First-principles data

the gas-phase ligand exchange Si(CH3)3(N(CH3)2) + Al(CH3)3 → Si(CH3)4 + Al(N(CH3)2)(CH3)2
functional: r²SCAN-D4//ωB97X-D3(BJ)
remark: not checked against measurements
enthalpy change from reactants to products at 298 K: -45.4 kJ mol⁻¹

reaction Ru(cymene)(chd)* → Ru(cyclo[C(CH(CH3)2)CHCHC(CH2)CHCH])(chd)* + H* on Ru(0001) precovered with 0.6 cymene per nm², 1.59 nm² cell, chd: 1,3-cyclohexadiene, cymene: p-cymene
functional: harmonic transition-state theory on RPBE//rev-vdW-DF2
remark: may be too fast, as any rise to the separated fragments isn't counted; the reactant is unbound in this method, so this means little
log₁₀ of the forward rate constant k$_{f}$ (s⁻¹) at 200 °C: 7.8
log₁₀ of the forward rate constant k$_{f}$ (s⁻¹) at 300 °C: 8.7
log₁₀ of the forward rate constant k$_{f}$ (s⁻¹) at 400 °C: 9.4

one Mn atom on free-standing graphene with a divacancy whose 4 rim atoms are alternately substituted by N and O, at the energy maximum along the penetration reaction coordinate
functional: r²SCAN+rVV10
remark: the spin state depends on the k-mesh
Hirshfeld atomic spin moment, Mn: 4.43 μ_B
total spin magnetic moment: 5 μ_B

Si$_{3}$Ge (space group P-4m2) in which Al replaces 2.08% of the Si atoms (7.5×10²⁰ cm⁻³), ordered alloy, periodic array of neutral dopants, site beside 2 Si and 2 Ge, at the undoped r2SCAN lattice, site symmetry mm2, no spin-orbit coupling
functional: TASK on r²SCAN geometries
remark: the same calculation in HSE06 missed its lab check; another form is close in energy, and other methods may prefer it
m$_{opt}$ (pristine host, rigid-band model, equal hole density): 0.315 m0
unscreened Drude plasma frequency of the pure host with equivalent rigid-band hole doping: 1.82 eV

amorphous InGaZnO4 (cooled at 3 K/ps), O atom (bonded to 1 In, 1 Ga and 2 Zn; 2.92 Å from the defect) at interstitial H (charge -1; as a hydroxyl; nearest metals Ga at 2.4 Å, Ga at 2.4 Å, Zn at 2.5 Å, In at 3.1 Å and In at 3.2 Å)
functional: HSE06 on r²SCAN geometries
remark: such values missed their lab check; a learned potential made the glass; metals trap two of the electrons, and in HSE06 such forms are almost never as stable as charge +1; includes a lasting rearrangement of the glass
¹⁷O quadrupole coupling C_Q (eQV_zz/h): -2.77 MHz

the aqueous cleavage of the Si-N bond of Si(CH3)2(NH2)-NHSiH3 (a cluster model of SiCN) by F⁻, 3 further explicit waters, etchant at 1 mol/L, associative path
functional: LC-ωPBE-D3(BJ)/SMD//B3LYP-D4
remark: this method missed its lab check; ωB97M-V's Si-N barriers are far below those from measured etch rates
free energy of activation ΔG$_{act}$ (25 °C, max. rise from reactants or any prior minimum): 102.1 kJ mol⁻¹
log10 of the pseudo-first-order Eyring rate constant per bond in s⁻¹ at 25 °C and 1 mol/L etchant: -5.1

As dangling-bond defect (Ga2In back-bonded) in the near-interface region of the Al$_{2}$O$_{3}$/In$_{0.5}$Ga$_{0.5}$As(110) stack, lower In$_{0.5}$Ga$_{0.5}$As (110) face against Al$_{2}$O$_{3}$, interface 2, 1.0 Å into In$_{0.5}$Ga$_{0.5}$As
functional: r²SCAN
remark: one site in one model; shallow levels aren't counted
stable charge state across the In$_{0.5}$Ga$_{0.5}$As band gap: -1 e

gas-phase reaction cyclo[C(CH3)CH2CH2CHCHCH] → cyclo[C(CH3)CH2CHCHCHCH] + H
functional: optB88-vdW//PBE0-D3(BJ)
molar enthalpy of reaction at 298 K: 298.1 kJ mol⁻¹

interstitial oxygen in amorphous indium zinc oxide (In:Zn = 2:1), mean of the values at the individual sites
functional: HISS
remark: a learned potential made the glass; not checked against measurements, and a related check on crystals missed
transition level (0/2-) below E$_{c}$: 0.96 eV
transition level (0/2-) above E$_{v}$: 1.83 eV

gaseous HfCl(OH)2⁺, singlet, cation of: chlorodihydroxohafnium
functional: ωB97X-D3(BJ)
ZPVE: 0.746 eV
minimum harmonic frequency ω$_{min}$: 97 cm^-1
maximum harmonic vibrational wavenumber: 3912 cm^-1

bilayer of H-WSTe (S-W-Te from the bottom) on WSe2 midway between AbA BaB and AbA CbC stacking, registry given bottom first, anions in caps, strained to a shared lattice constant a
functional: LDA
remark: not checked against measurements
total energy referenced to the AbA BaB-stacked structure: 25.21 meV per unit cell
vertical distance between the nearest atomic planes of adjacent layers: 3.118 Å
ΔV (top vacuum − bottom vacuum): 1298.3 mV

interstitial N at the coincidence interface of tetragonal MoSi2(110) with Ti-terminated TiN(111), one solute atom per 0.71 nm², matched at 4:9 surface cells, rotated by 0.1°, TiN strained by 0.9% and 0.6%
functional: RPBE
remark: not checked against measurements; an idealized interface, with no sites tried inside the TiN
minimum segregation energy over all sites, referenced to an interstitial site in bulk MoSi$_{2}$ (negative = attractive): -3.37 eV

amorphous Ga$_{2}$O$_{3}$ (a-Ga$_{2}$O$_{3}$), Ga atom (neighbours O at 1.90, 2.01, 2.01, 2.05 and 2.18 Å; H at 1.73 Å; nearest metal Ga at 2.96 Å; 1.73 Å from the defect) at an O vacancy holding one H (charge 0; as H on metal; the missing O was bonded to 3 Ga; nearest metals Ga at 2.2 Å, Ga at 2.4 Å, Ga at 2.6 Å, Ga at 3.1 Å and Ga at 3.3 Å)
functional: r²SCAN
remark: not checked against measurements; a learned potential made the glass; this method's Ga and In couplings were 30 to 70% too small in two measured radicals; the isotropic part lacks core polarization; this form is never the stable one in HSE06
⁶⁹Ga Fermi-contact hyperfine constant: 45.5 MHz
principal hyperfine parameter A$_{ii}$(⁶⁹Ga), smallest by absolute value: 43.1 MHz
gallium-69 principal hyperfine parameter A of intermediate magnitude: 43.4 MHz
largest-magnitude principal value of the ⁶⁹Ga hyperfine tensor: 49.9 MHz

gaseous Mg(vinyl)2⁺, doublet, cation of: divinylmagnesium
functional: ωB97X-D3(BJ)
net atomic charge of magnesium in the Hirshfeld scheme: 0.82 e
least positive Hirshfeld charge on one vinyl ligand: -0.18 e
most positive Hirshfeld charge on one vinyl ligand: 0.36 e
Hirshfeld N$_{α}$ − N$_{β}$ for the Mg atom: 0.07
lowest Hirshfeld spin population on one vinyl ligand: 0.04
highest Hirshfeld spin population on one vinyl ligand: 0.90

amorphous indium gallium zinc oxide with an atomic ratio of In:Ga:Zn = 1:3:6, Ga atom (bonded to 4 O; 3.74 Å from the defect) at an O vacancy (charge +2; the missing O was bonded to 1 Ga and 2 Zn; nearest metals Ga at 1.8 Å, Zn at 2.6 Å, Zn at 3.0 Å, Zn at 3.3 Å and Zn at 3.5 Å)
functional: LAK on r²SCAN geometries
remark: such values missed their lab check; a learned potential made the glass; includes a lasting rearrangement of the glass; the sign means little, as η is near 1
gallium-71 quadrupolar coupling C_Q: 13.9 MHz

monoclinic HfO$_{2}$, V_O, 3-fold O site, q = +2, 1e20 cm⁻³ defects, no phonon-carrier scattering, isotropic average
functional: r²SCAN + T-matrix and Boltzmann transport
remark: this method missed its lab check on dopants that give free carriers; the defect's scattering is probably a little low; the host's anharmonic force constants fit less well than usual; a lower structure may have been missed; this charge state may not be the stable one
drop in κ$_{lat}$ at T = 300 K: 18 %
increase in thermal resistivity at 300 K: 17 m K/kW

the gas-phase ion-pair formation e⁻ + GeFI3 → GeI3⁺ + F⁻ + e⁻
functional: ωB97M-V//ωB97X-D3(BJ)
remark: not checked against measurements
0 K thermochemical limit for the reaction: 9.09 eV

SiF$_{2}$N(CH$_{3}$)$_{2}$* → N(CH$_{3}$)$_{2}$* + SiF$_{2}$* on Ru/Si-terminated RuSi(110) with the CsCl structure
functional: optB88-vdW//rev-vdW-DF2
remark: not checked against measurements
reaction energy E$_{rxn}$, non-interacting separate adsorbates: 0.87 eV

Si(001)–SiO$_{2}$ interface model 3, Si atom (bonded to 4 O at 1.60 to 1.65 Å; 4.8 Å from the defect's centre; 3.0 Å into the amorphous SiO2 from the interface) at interstitial H (charge +1; 4.8 Å into the amorphous SiO2 from the interface) in a stack
functional: HSE06
remark: one small model of the interface
silicon partial atomic charge (IAO scheme, ground state): 1.84 e

amorphous In-Ga-Zn oxide (In:Ga:Zn = 2:2:1), O atom (bonded to 1 Ga and 2 Zn; 1.62 Å from the defect) at interstitial H (charge -1; as a hydroxyl; nearest metals Ga at 2.4 Å, Zn at 2.6 Å, Zn at 2.6 Å, In at 2.8 Å and Ga at 2.9 Å)
functional: LAK on r²SCAN geometries
remark: such values missed their lab check; a learned potential made the glass; it may ionize in a larger cell; metals trap two of the electrons, and in HSE06 such forms are almost never as stable as charge +1
¹⁷O quadrupole coupling C_Q (eQV_zz/h): -3.47 MHz

gas-phase reaction TeH(OtBu) → TeH(OH) + Me2C=CH2
functional: ωB97M(2)//PBE0-D3(BJ)
remark: not checked against measurements
ΔH^‡(298 K), single step: 224.8 kJ mol⁻¹

clean Si(001)-(2×1), reaction GeH4(g) → GeH3* + H* (dissociative adsorption; GeH3 goes to the C atom and H to the Si atom) at the two atoms of one dimer (bare Si and bare C), A = 2.36 nm² per surface cell
functional: rev-vdW-DF2//r²SCAN+rVV10
remark: not checked against measurements
pre-reaction adsorption energy, negative when bound: -0.41 eV
reaction energy relative to the separated reactants: -1.89 eV
E(product, best site found) − E(separated reactants): -2.32 eV

reaction MoCp2* + O* → Mo(Cp)* + cyclo[CH(O)CHCHCHCH]* on Mo(110)
functional: RPBE//rev-vdW-DF2
remark: only an estimate, as no saddle converged
ΔE‡ from the separately adsorbed reactants: 1.92 eV

indium gallium oxide (amorphous, 1 In per 2 Ga), O atom (neighbours Ga at 1.80 Å (which has 4 O), Ga at 1.87 Å (5 O), In at 2.19 Å (6 O); 2.49 Å from the defect) at an O vacancy (charge +2; the missing O was bonded to 2 In and 2 Ga; nearest metals In at 2.1 Å, Ga at 2.4 Å, Ga at 2.5 Å, In at 2.5 Å and Ga at 3.6 Å)
functional: LAK on r²SCAN geometries
remark: such values missed their lab check; a learned potential made the glass
¹⁷O quadrupole coupling C_Q (eQV_zz/h): 6.40 MHz
η (EFG): 0.67

gaseous Mo((CH3)3CN)2(N(CH3)2)2
functional: ωB97X-D3(BJ)
magnitude of the dipole moment: 0.44 D

decomposition of surface-bound SiHF$_{2}$ to surface-bound SiHF and fluorine adatom on Ir(111)
functional: RPBE//rev-vdW-DF2
activation energy (E$_{a}$) relative to the adsorbed reactant state: 1.51 eV

clean Si(001)-2×1, band of the As-H stretch of AsH2 bonded to Ge (the lower in wavenumber of 2 such; one mode per cell) at the reacting site after the step AsH3(g) → AsH2* + H* (at neighbouring atoms of two dimers in one row (bare Ge and bare Ge)), 2.4 nm² cell
functional: rev-vdW-DF2
remark: the product may have lower forms
ν̃_harm: 2022 cm^-1

the reaction CH3CH2NHCH3* → CH3NHCH2CH2* + H* on Ni(111)
functional: harmonic transition-state theory on r²SCAN+rVV10//rev-vdW-DF2
remark: the same calculation in rev-vdW-DF2 missed its lab check on barriers
log₁₀ of the forward rate constant k$_{f}$ (s⁻¹) at 200 °C: 6.4
log₁₀ of the forward rate constant k$_{f}$ (s⁻¹) at 300 °C: 7.5
log₁₀ of the forward rate constant k$_{f}$ (s⁻¹) at 400 °C: 8.3
300 °C reverse rate constant per site at unit coverages, log10(k/s⁻¹): 7.4
common logarithm of the reaction probability per molecule striking the surface from the gas at 300 °C: 0.0

TiAlN$_{2}$ (I4$_{1}$/amd), oxygen trapped by the titanium vacancy, O next to 1 N and 1 Al, one Al atom moved from its own site to a site of Ti, host N displaced off the lattice sites
functional: r²SCAN+rVV10 on rescaled r²SCAN geometries
remark: not checked against measurements; a site further from the vacancy may bind it more; the lone vacancy reconstructs, with one Al atom moved from its own site to a site of Ti
interstitial O–vacancy binding energy without zero-point correction (positive = attractive): -0.02 eV
zero-point-corrected vacancy binding energy E$_{bind}$ of interstitial O (ZPE from r2SCAN, positive when binding is favorable): -0.04 eV

gas-phase abstraction SiH(N(CH3)2)3 + OH → Si(N(CH3)2)3 + H2O
functional: transition-state theory with Eckart tunneling on PW6B95-D3(BJ)//ωB97X-D3(BJ)
remark: overstated, as the saddle lies below the reactants
base-10 logarithm of the limiting high-pressure rate constant k$_{∞}$ in cm³ molecule⁻¹ s⁻¹ at 100 °C: -10.2
base-10 logarithm of the limiting high-pressure rate constant k$_{∞}$ in cm³ molecule⁻¹ s⁻¹ at 200 °C: -10.7
base-10 logarithm of the limiting high-pressure rate constant k$_{∞}$ in cm³ molecule⁻¹ s⁻¹ at 300 °C: -11.0
base-10 logarithm of the limiting high-pressure rate constant k$_{∞}$ in cm³ molecule⁻¹ s⁻¹ at 400 °C: -11.2

zinc-blende BP, Ta-on-B substitution ($\mathrm{Ta_{B}}$), neutral defect with 2 unpaired electrons, concentration 1 × 10²⁰ cm⁻³
functional: r²SCAN + T-matrix and Boltzmann transport
remark: this method missed its lab check; leaves out scattering by the defect's spin or reorientation
drop in κ$_{lat}$ at T = 300 K: 78 %
increase in thermal resistivity at 300 K: 7.6 m K/kW

hexagonal BN, As-on-B substitution ($\mathrm{As_{B}}$)
functional: DD-RSH-CAM
d$_{NN}$(As–N) at q = -2: 1.85 Å
arsenic displacement from the lattice site in the -2 charge state: 1.06 Å